Simulation summary

Crystal	Method	Work of separation per unit area [J/m^2]	Shortest film–substrate distance [Å]	Interface dipole potential step ΔV [eV]
Pm-3m RbCaF3(110) on Fm-3m CaF2(110)	r2SCAN+rVV10	0.784	2.25	1.15